DFT (PBEsol) predicts that a (010)-oriented surface of CGeSiSn (Pmm2) (film thickness 9.4 Å) has a theoretical E_gap of 0.0 eV.
hybrid DFT (HSE06) gives a (100) film of SrPd2Si2 (about 8 Å thick, with Pt for the outermost Pd) a theoretical E_gap of 0.0 eV.
TASK gives a (010)-oriented surface of N6OP4 (Pnnm) (film thickness 10.3 Å) a theoretical E_gap of 3.4 eV.
DFT (PBEsol) predicts that BaCuZn2 (R-3m) has a formation enthalpy of -0.1 eV/atom.
DD-r2SCANH predicts that Pb substituting for Na in CsRbNa2Se2 (P4mm) (1 in 8) has a theoretical HOMO-LUMO gap of 1.877 eV, a net μ_spin per cell of 1 Bohr magnetons and a largest local magnetic moment (spin contribution) of 0.288 Bohr magnetons.
r2SCAN+rVV10 predicts that a (001)-oriented surface of Ag6Au2Mn (C2/m) (film thickness 12.1 Å) has a density of states N(E) averaged over approximately E_F ± 0.2 eV of 0.288 states/eV per atom, a spin polarization near E_F of -8.53 % and a largest local magnetic moment (spin contribution) of 4.415 Bohr magnetons.
DFT (PBEsol) gives Ge4Ir (Ccce) a bulk modulus of 114 GPa.
DFT (r2SCAN) predicts that a neutral As vacancy (next to 2 Al, 1 Ga and 1 In) in In3Ga2Al3As8 (P222) (32-atom cell) has an avg. 1NN radial relaxation around the defect (+ outward, − inward) of -0.146 Å and a maximum atomic displacement in the host lattice of 0.909 Å.
hybrid DFT (HSE06) predicts that a neutral calcium vacancy defect in CaCu2Ga3 (P6/mmm) (36-site supercell) has a density of states N(E) averaged over approximately E_F ± 0.4 eV of 0.252 states/eV per atom.
DFT (r2SCAN) predicts that substitutional barium on the potassium site in HKNaP (P3m1) (substitution level 1/18) (remark: doubtful) has a net μ_spin per cell of 0.440 Bohr magnetons and a largest local magnetic moment (spin contribution) of 0.013 Bohr magnetons.
DFT (PBEsol) gives a (11-20)-oriented surface of potassium hexafluoroarsenate (R-3m) (film thickness 11.2 Å) a surface formation energy of 0.1 J/m².
DFT (r2SCAN) gives a neutral aluminum-on-zinc antisite defect (next to 3 Al and 9 Zn) in Al3Zn4 (P6_3/m) (aluminum-rich, 28 atoms/cell) a defect formation energy of 0.2 eV.
hybrid DFT (HSE06) predicts that a neutral vanadium vacancy defect in MoRuTaV (P4mm) (32-atom supercell, elemental reference states) (remark: doubtful: it includes the strain energy of another functional's geometry) has a defect formation energy of 4.2 eV.
hybrid DFT (HSE06) predicts that a (001)-oriented surface of Ca4InPd (C2/c) (film thickness 8.4 Å) has a workfunction of 2.9 eV.
DFT (r2SCAN) predicts that a neutral niobium vacancy defect in CrNb2 (I4/mmm) (27-site supercell) has a density of states N(E) averaged over approximately E_F ± 0.4 eV of 1.107 states/eV per atom.
DFT (r2SCAN) gives AsHRb2Zn (P2_1/m) (remark: doubtful) a directionally averaged hole effective mass (harmonic mean) of 1.905 m0.
hybrid DFT (HSE06) gives CdPb5S6 (C2/m) an average bond length from Pb to its 6 closest atoms of 2.980 Å and an average bond length from Cd to its 6 closest atoms of 2.799 Å.
DFT (r2SCAN) predicts that a neutral magnesium-on-cadmium antisite defect (next to 3 S and 1 Se) in Cd4MgS3Se2 (P1) (30-atom supercell, elemental reference states) has a defect formation energy of -1.6 eV.
DFT (r2SCAN) predicts that a (010)-oriented surface of Hf3Pt2Sc (Pmc2_1) (film thickness 8.1 Å) has a density of states N(E) averaged over approximately E_F ± 0.2 eV of 0.986 states/eV per atom.
rVV10 predicts that a neutral sulfur-on-selenium antisite defect in SSeSn2 (R3m) (28-atom supercell, elemental reference states) has a defect formation energy of -0.2 eV.
HISS predicts that the (010) surface of Pb5HgTe6 (C2/m) (6.8 Å film) has a theoretical minimum vertical band gap of 0.396 eV.
hybrid DFT (HSE06) gives Ba3Ti3PO8 (P1) (middle pair) a theoretical largest energy gap near the Fermi level of 1.585 eV and a theoretical HOMO-LUMO gap of 1.585 eV.
r2SCAN+SOC predicts that the neutral strontium self-interstitial in Ru4Sn4Sr3 (I-42m) (33-site supercell) has a density of states N(E) averaged over approximately E_F ± 0.4 eV of 0.648 states/eV per atom.
DFT (LDA) gives trinickel silicide (Pm-3m) a density of states N(E) averaged over approximately E_F ± 0.4 eV of 0.640 states/eV per atom.